Computed values

We ran DFT-r2SCAN on Si-site Cu at the (101) twin boundary in NiSi (MnP structure type) (one solute per 1.01 nm² of boundary area) (remark: not checked against measurements) and found that its segregation energy from a substitutional site in bulk NiSi (negative if bound) (most stable site) is -0.11 eV.